Calculated properties

r²SCAN gives As at the Sb position in Zn<sub>3</sub>SbI<sub>3</sub> [Pm] (1 in 4) a substitution energy of -0.50 eV. optPBE-vdW gives Sb at the As position (site 3 of 3) in La<sub>2</sub>Cu<sub>3</sub>AuAs<sub>4</sub> [C222] (1 in 12) (remark: doubtful: it includes the strain energy of another functional's geometry) a substitution energy of 0.17 eV. PET-OMat-S (machine-learned potential) gives S at the P position in Ti<sub>4</sub>P<sub>3</sub> [I-43d] (1 in 12) a substitution energy of 0.04 eV. PBEsol predicts that a Mg substitutional on Li in KLi2LuSb2 [P-3m1] (1 out of 18) has a substitution energy of 1.01 eV. TM predicts that As at the Al position (next to 1 N) in Al<sub>8</sub>C<sub>3</sub>N<sub>4</sub> [R-3m] (1 in 24) (remark: doubtful: it includes the strain energy of another functional's geometry) has a substitution energy of 3.92 eV. PET-OMat-S (machine-learned potential) gives Mg substituting for Zn in La2PdZn [P21/m] (1 in 8) a substitution energy of 0.76 eV. r²SCAN predicts that Al substituting for Pb in PbSi3 [P-4m2] (1 in 8) has a substitution energy of -0.56 eV. LDA gives Ag substituting for Pt (next to 3 Al and 6 Hf) in HfPtAl [P-62m] (1 in 9) (remark: doubtful: it includes the strain energy of another functional's geometry) a substitution energy of 2.40 eV.